Simulation summary

Q: What does r²SCAN+D4 give for MgCuZnCdSe4 in I-4 (at 4 GPa)?
A: The electronic density of states near the Fermi level (within about 0.2 eV) is 0.613 states/eV per atom.

Task: estimate the PBEsol result for orthorhombic GeHfO$_{4}$ in Cmmm, #65.
Answer: ε$_{s}$ 21.5

Task: estimate the HSE06+D3(BJ) result for trigonal Sn$_{3}$Se$_{4}$Te$_{2}$ in P$\bar{3}$m1, #164 (-0.8% uniaxial strain along [11-20]).
Answer: electronic density of states near the Fermi level (within about 0.2 eV) 0.075 states/eV per atom, E$_{strained}$ − E$_{unstrained}$ 0.418 meV/atom and uniaxial stress σ (positive in tension) -0.589 GPa

Task: estimate the PBEsol result for rhombohedral In$_{7}$PAs$_{4}$Sb$_{2}$ in R3m, #160.
Answer: volume per atom 29.6 Å3/atom

Q: What does PBEsol give for triclinic CsGaCl$_{3}$ in P$\bar{1}$, #2?
A: The m$_{e}$* is 0.92 m_e.

Q: What does PBEsol give for orthorhombic K$_{2}$CuAuO$_{4}$ in Amm2, #38 (remark: without LO-TO splitting)?
A: The highest optical phonon frequency at Γ is 633 cm^-1.

Q: What does PBEsol give for Ga3Al3P2Sb4 in P3m1?
A: The E$_{f}$ is -0.14 eV atom⁻¹.

Task: estimate the LDA result for monoclinic PbSn$_{2}$ZnTe$_{4}$ in C2/m, #12.
Answer: volume per atom 29.1 Å3/atom

Task: estimate the r²SCAN+SOC result for BaSr5Ga6 in Cm.
Answer: E$_{f}$ -0.48 eV atom⁻¹

Q: What does r²SCAN+D3(BJ) give for monoclinic Si$_{2}$SeS$_{3}$ in P2$_{1}$, #4?
A: The E$_{f}$ is -0.75 eV atom⁻¹.

Q: What does mBEEF give for orthorhombic CuO in Pnma, #62?
A: The calculated energy band gap is 0.00 eV.

Task: estimate the PBEsol result for monoclinic TiMoGe$_{2}$Si$_{2}$ in C2, #5.
Answer: E$_{f}$ -0.45 eV atom⁻¹

Q: What does PBEsol give for Ga3AlAs2Sb2 in R3m (+2% uniaxial strain along [1-100])?
A: The ⟨ε$_{⊥}$⟩ is -0.521 %.

Task: estimate the rev-vdW-DF2 result for TlCdFCl2 in P21/m.
Answer: volume per atom 25.1 Å3/atom

Q: What does LDA give for tetragonal BaPb$_{3}$O$_{4}$ in I4mm, #107?
A: The calculated energy band gap is 1.94 eV.

Task: estimate the HSE06+BSE result for rhombohedral HgPbF$_{6}$ in R$\bar{3}$, #148.
Answer: lowest direct exciton binding energy 0.836 eV

Q: What does PBEsol give for tetragonal KNaLiVS$_{4}$ in I$\bar{4}$, #82?
A: The m$_{e}$* is 1.37 m_e.

Task: estimate the r2SCAN result for LaYO3 in P-6m2.
Answer: volume per atom 20.7 Å3/atom

Q: What does PET-OMat-S (machine-learned potential) give for delafossite PdCoO2 in R-3m?
A: The softest optical mode frequency at q = 0 (negative if unstable) is 156.1 cm^-1.

Q: What does rev-vdW-DF2 give for RbKLiRhH6 in P3m1?
A: The E$_{f}$ is -0.41 eV atom⁻¹.

Task: estimate the PET-OMat-S (machine-learned potential) result for trigonal Cd$_{2}$Be$_{2}$SeTe$_{3}$ in P3m1, #156.
Answer: softest optical mode frequency at q = 0 (negative if unstable) 28.47 cm^-1

Q: What does HSE06 give for monoclinic Sr$_{2}$Ga$_{2}$Al$_{2}$TeS$_{7}$ in Cm, #8?
A: The calculated energy band gap is 3.79 eV.

Task: estimate the r²SCAN-L result for hexagonal TiAg$_{3}$ in P6$_{3}$/mmc, #194 (-1% biaxial strain in the (0001) plane) (remark: doubtful).
Answer: volume per atom 17.4 Å3/atom

Task: estimate the MACE-MPA-0 (machine-learned potential) result for rhombohedral Ta$_{2}$W$_{3}$Mn in R$\bar{3}$m, #166.
Answer: softest optical mode frequency at q = 0 (negative if unstable) 95.03 cm^-1